We ran WC on Ni2SSe (I-4m2) and found that its energy of formation is -0.14 eV/atom.
We ran HSE06 on NaLi2AcSb2 (P-3m1) and found that its volume is 25.7 Å³/atom.